Calculated properties

When NbMn₂ (Fd3̄m) is calculated with r2SCAN+rVV10, the largest atom-resolved magnetic moment is 2.48 μB, the μ_0M_s is 0.00 T, the abs(P(EF)) is 0.00 % and the FM stabilisation energy against the most favourable competing order is -45 meV per magnetic atom.